First-principles data

r²SCAN+rVV10 gives a surface O atom (bonded to Ga, and to Zr of the adsorbate; 0.5 Å below the adsorbate-free surface's top heavy atom) beside the adsorbed product of the step O-Zr(NEtMe)3* + H2O → O-Zr(NEtMe)2(OH)* + HNEtMe (earlier: Zr(NEtMe)4 binds at O-H and loses NEtMe as HNEtMe) on amorphous InGaZnO4 with 6.9 OH per nm² (coverage 0.86 per nm²) (remark: one small patch, and a learned potential made the glass; the surface is metastable, as it has a lower form; the product may have lower forms) an O–Ga bond length of 1.81 Å and a length of the O-Zr bond to the adsorbed species of 1.95 Å.